When a Pca2_1 ZrO₂ (101) slab in vacuum (12 cation layers) (polar along c, added OH⁻/H⁺ ion pairs at 1 per 37 Å² cell, anion on the positive face and cation on the negative) is calculated with r2SCAN+rVV10 (remark: not checked against measurements; rough, as the bare film leaves this phase), the total-energy change per pair of compensating surface charges, relative to the bare film, with H₂O consumed (negative if favored) is -3.183 eV.

We ran r2SCAN+rVV10 on a Pca2_1 HfO₂ (101) slab in vacuum (8 cation layers) (c-axis polarization, 4 H₂O added to each side of the slab, in-plane cell area 36 Å²) (remark: this method missed its lab check; includes the effect of the field from its faces' net charge; it may have no barrier to the lower form; only metastable) and found that its energy of adsorption on the initially bare film, per H₂O (negative when energetically favoured) is -1.508 eV.

We ran PBEsol on r2SCAN+rVV10 geometries on a free-standing (001) film of 6 cation layers cut from polar orthorhombic (Pca21) Hf0.5Zr0.5O2 (polar axis c, Hf and Zr in alternate planes, 1×2 cell, with 1 × (OH⁻ added on the positive face and H⁺ added on the negative face) per 53 Å² cell) (remark: not checked against measurements; includes the effect of the field from its faces' net charge; rough, as the bare film leaves this phase) and found that its total-energy change per pair of compensating surface charges, relative to the bare film, with H₂O consumed (negative if favored) is -0.854 eV.

When a free-standing wurtzite (P6_3mc) AlN(0001) slab with 4 cation layers (3 H⁺ on the negative surface balanced by as many OH⁻ on the positive surface, adsorbed in a 33 Å² (2×2) cell) is calculated with one-shot HSE06 on r2SCAN+rVV10 orbitals and geometries (remark: not checked against measurements; rough, as the bare film leaves this phase), the total-energy change per pair of compensating surface charges, relative to the bare film, with H₂O consumed (negative if favored) is -3.129 eV.